Simulation summary

## AgKF₆ (R3̄m, No. 166)
GGA-PBEsol results
remark: without LO-TO splitting
highest phonon wavenumber at q = 0 (without LO–TO splitting): 619 cm-1

## Mg₂SeBr₂ (P3̄m1, No. 164)
r2SCAN+D3(BJ) results
remark: without LO-TO splitting
highest phonon wavenumber at q = 0 (without LO–TO splitting): 341 cm-1